Computed values

PBEsol ΔSCF on r2SCAN+rVV10 geometries gives an O atom (in OH; bonded to H, and to C of the surface; accepting an H bond from O, donating an H bond to O) of reacted H2O2 (split into CH4O (with CH3 from the slab, with no bond to the surface) and OH (on Si)) on α-cristobalite SiO<sub>2</sub>(101) surface with 2.4 OSi(CH3)3 and 2.4 OH groups per nm² (coverage 0.61 per nm²) (remark: its lab check passed, but had no case like this; one of several forms of this termination; other products may be lower) an O 1s binding energy (referenced to the vacuum level of the adsorbate-free surface, calibrated to one measured line) of 537.62 eV and an O 1s BE shift from the substrate signal of 0.39 eV.
PBEsol ΔSCF on r2SCAN+rVV10 geometries predicts that an O atom (bonded to C, and to Hf of the surface) of intact adsorbed hexafluoroacetylacetone (enol) on (-111)-oriented monoclinic HfO<sub>2</sub> after surface hydroxylation (2.3 × 10¹⁴ terminal and 2.3 × 10¹⁴ bridging OH groups/cm²) (coverage 0.76 per nm²) (remark: its lab check passed, but had no case like this; at best metastable, as a reacted form is lower; a bond of the surface opens) has an O 1s binding energy (referenced to the vacuum level of the adsorbate-free surface, calibrated to one measured line) of 536.83 eV and an O 1s BE shift from the substrate signal of 1.48 eV.
PBEsol ΔSCF on r2SCAN+rVV10 geometries gives a surface O atom (bonded to 3 Al, and to Si of the adsorbate; level with the adsorbate-free surface's top heavy atom) beside reacted SiH3Cl (split into SiH3 (on O) and Cl (on Al)) on pristine (0001) facet of α-phase Al<sub>2</sub>O<sub>3</sub> (coverage 0.73 per nm²) (remark: its lab check passed, but had no case like this; other products may be lower) an O 1s binding energy (referenced to the vacuum level of the adsorbate-free surface, calibrated to one measured line) of 537.31 eV and an O 1s BE shift from the substrate signal of 1.85 eV.